Formula  Case  Method  Remark  Result
reaction Rh(C2H4)2(Cp)* → Rh(C2H4)2* + (Cp)* on Al/Rh-terminated RhAl(110)  -  optB88-vdW//rev-vdW-DF2  the same calculation in rev-vdW-DF2 missed its lab check; the saddle is mainly another motion than the bond's breaking  ETS − EIS, with the adsorbed reactant as initial state 1.11 eV; transition-state energy relative to the gas-phase reactant 0.27 eV
elementary step Ti(CH2)(CH3)* + * → Ti(CH3)* + CH2* on Al-terminated Al3Ti(110)  -  rev-vdW-DF2  this method missed its lab check; the saddle has no imaginary mode on a rigid slab  ETS − EIS, with the adsorbed reactant as initial state 0.99 eV
Cl atom transfer from adsorbed SiCl3I to the Si-terminated NbSi2(10-12) surface, leaving SiCl2I*  -  optB88-vdW//rev-vdW-DF2  the same calculation in rev-vdW-DF2 missed its lab check; further bonds break past the saddle  ETS − EIS, with the adsorbed reactant as initial state 0.49 eV; transition-state energy relative to the gas-phase reactant -0.13 eV
dissociation of adsorbed AlH2(N(CH3)3) into adsorbed AlH(N(CH3)3) and an adsorbed H atom on the Al/Ir-terminated (110) surface of IrAl  -  RPBE//rev-vdW-DF2  a bond is so stretched that an adsorbate may be little more than its pieces  ETS − EIS, with the adsorbed reactant as initial state 0.20 eV
the reaction Ta(NH)F4* → TaF4* + NH* on N-terminated ε-TaN(10-11)  -  RPBE//rev-vdW-DF2  -  ETS − EIS, with the adsorbed reactant as initial state 0.75 eV
the reaction H2* → 2 H* on Mo(321) precovered with 13.5 H per nm²  1.11 nm² cell  r2SCAN+rVV10//rev-vdW-DF2  the same calculation in rev-vdW-DF2 missed its lab check on clean surfaces' barriers  ETS − EIS, with the adsorbed reactant as initial state 0.05 eV; activation energy of the reverse reaction from the separately adsorbed products 0.79 eV; transition-state energy relative to the gas-phase reactant -0.26 eV; ΔETS relative to the clean surface (gas-phase reference for both) 0.30 eV
the reaction HCN* → CH* + N* on Si-terminated tetragonal MoSi2(112) precovered with 16.9 Si per nm²  1.24 nm² cell  rev-vdW-DF2  this method missed its lab check on clean surfaces' barriers; the surface itself rearranges; the layer rearranges into a lower form than its reference; the layer has a lower arrangement that the search missed; the barrier may be too high, as the path starts above the reactants' lowest state; counts from the reactant's rearranged layer; the top may be too high, as its layer is in a higher form than the reactant's  ETS − EIS, with the adsorbed reactant as initial state 1.21 eV; activation energy of the reverse reaction from the separately adsorbed products 1.62 eV
the reaction SiBr3N(CH3)2* → N(CH3)2* + SiBr3* on Si-terminated C54-TiSi2(111)  -  r2SCAN+rVV10//rev-vdW-DF2  the same calculation in rev-vdW-DF2 missed its lab check; a lower path, on which other bonds change too, may exist; only an estimate, as no saddle converged; further bonds break past the saddle  ETS − EIS, with the adsorbed reactant as initial state 1.09 eV; transition-state energy relative to the gas-phase reactant 0.35 eV
AlBrI3* dissociation to AlBrI2* + I* on the (110) face of the γ phase of TiAl, Al-terminated  -  optB88-vdW//rev-vdW-DF2  the same calculation in rev-vdW-DF2 missed its lab check  ETS − EIS, with the adsorbed reactant as initial state 0.03 eV
decomposition of surface-bound CH3CHCH to surface-bound CH3CCH and hydrogen adatom on Ru(0001)  -  RPBE//rev-vdW-DF2  -  ETS − EIS, with the adsorbed reactant as initial state 0.45 eV
reaction Al(EtCp)* → Al* + (EtCp)* on Al/Co-terminated CoAl(110)  -  r2SCAN+rVV10//rev-vdW-DF2  the same calculation in rev-vdW-DF2 missed its lab check; DFT didn't follow the whole path; the slab's lower magnetic state isn't used  ETS − EIS, with the adsorbed reactant as initial state 1.08 eV; transition-state energy relative to the gas-phase reactant -2.62 eV
surface reaction Mo(OH)Cl4(ads) → MoOCl4(ads) + H(ads) on the Mo/N-terminated (001) plane of β-Mo2N  -  r2SCAN+rVV10//rev-vdW-DF2  the same calculation in rev-vdW-DF2 missed its lab check; may include the slab's own magnetism  ETS − EIS, with the adsorbed reactant as initial state 1.51 eV
dissociation step *CH3C → *CH3 + *C on the Si-terminated (110) facet of Mo5Si3  -  rev-vdW-DF2  this method missed its lab check  ETS − EIS, with the adsorbed reactant as initial state 2.29 eV
decomposition of surface-bound COOH to surface-bound COH and oxygen adatom on Rh(211)  -  RPBE//rev-vdW-DF2  -  ETS − EIS, with the adsorbed reactant as initial state 1.80 eV
CHCHCHCC(ads) → CHCHCC(ads) + CH(ads) on Cu(111)  -  RPBE//rev-vdW-DF2  -  ETS − EIS, with the adsorbed reactant as initial state 1.86 eV
reaction Mo((CH3)3CN)(N(CH3)2)2* → Mo(N(CH3)2)2* + (CH3)3CN* on Si-terminated Mo3Si(110)  -  rev-vdW-DF2  this method missed its lab check  ETS − EIS, with the adsorbed reactant as initial state 0.79 eV